DFT results

[r2SCAN] C3Hf4 (C2/c): crystallographic density Dx = 12.47 g/cm^3, energy relative to competing phases = -5 meV/atom, atomisation energy per atom = 7.89 eV/atom, N(EF) = 0.25 per eV per atom